crystal, case, method, remark, result
gas-phase dissociation GaH(OtBu)⁺ → GaH + OtBu⁺ (rearranged), -, ωB97M-V//ωB97X-D3(BJ), not checked against measurements, ΔE of dissociation at 0 K 1.47 eV
a-InGaO (In:Ga = 3:1), "In atom (bonded to 6 O at 2.08 to 2.33 Å), pristine, quenched model 2", LAK on r2SCAN geometries, "such values missed their lab check, which had only other elements; a learned potential made the glass", ¹¹⁵In quadrupolar coupling constant C_Q 301 MHz
hexagonal lanthanum oxide, "Mn substitutional on La (Mn_La), total magnetic moment 4 μB for q = 0 and 5 μB for q = -1", DD-r2SCAN, one vibration describes it poorly; such values missed their lab check, "electron–phonon coupling strength (Huang–Rhys factor) in charge state 0, from the geometry of charge state -1 48; energy of the effective phonon mode at charge 0, 1D configuration coordinate for the 0/-1 transition 36 meV; electron–phonon coupling strength (Huang–Rhys factor) in charge state -1, from the geometry of charge state 0 94; energy of the effective phonon mode at charge -1, 1D configuration coordinate for the 0/-1 transition 25 meV; emission bandwidth at 0 K for electron capture by a center of charge 0 0.48 eV"
a shorted capacitor of tetragonal (P4mm) PbTiO3 (001) between RuO2-ended SrRuO3(001) electrodes, "25 cation planes thick, ending in PbO, cubic perovskite SrRuO3 strained to fit the film, abrupt single-domain model", LDA on r2SCAN+rVV10 geometries, "not checked against measurements; carriers spilled into the film in r2SCAN+rVV10, so barriers and fields reflect a pinned band edge, not the interface", normal component of the electric field within the film (negative if directed against the polarisation) -2.4 MV/cm
acetic acid adsorbed on amorphous SiO2 with 4.1 OH per nm², "non-dissociative adsorption, θ = 0.69 nm⁻²", HSE06-D3//r2SCAN+rVV10, "the same calculation in r2SCAN+rVV10 missed its lab check; one small patch, and a learned potential made the glass; the surface is metastable, as it has a lower form", "electronic adsorption energy ΔE_ads, exothermic negative -1.12 eV"
gas-phase reaction Ga(CH2Ph)Cl2 → GaCl2 + CH2Ph, -, a collision-limit estimate on ωB97M(2)//PBE0-D3(BJ), not checked against measurements, upper limit of log10 k∞ (k∞ in s⁻¹) at 200 °C -10.3; upper limit of log10 k∞ (k∞ in s⁻¹) at 300 °C -5.1; upper limit of log10 k∞ (k∞ in s⁻¹) at 400 °C -1.4
gaseous Al(SiH3)3, name: tris(silyl)aluminium, ωB97X-D3(BJ), -, zero-point energy 2.018 eV
reaction Al(iPr-amd)I* → AlI* + iPr-amd* on Al/Ni-terminated NiAl(110), "iPr-amd: N,N'-diisopropylacetamidinate", rev-vdW-DF2, "the saddle has no imaginary mode on a rigid slab; the barrier may be far too high, as the path may not begin at the reactant's lowest pose; DFT didn't follow the whole path", Al-N separation at the saddle point for the dissociating bond 3.80 Å; total net Bader charge of the adsorbed species in the TS geometry -0.47 e; zero-point energy correction to the forward activation energy -0.03 eV